DFT results

rhombohedral Ba3ZnSe4 [No. 167], +1.6% uniaxial strain along [0001]
functional: PBEsol
calculated E_g^dir: 1.706 eV

tetragonal Ta8Ru3Cu [No. 123]
functional: PBEsol
formation energy: -0.17 eV/atom

trigonal ScSiTe3 [No. 162]
functional: SCAN+rVV10
volume: 30.6 Å^3/atom

hexagonal BaRh3Pb2 [No. 191]
functional: PET-OMAD-S (machine-learned potential)
formation energy: -0.19 eV/atom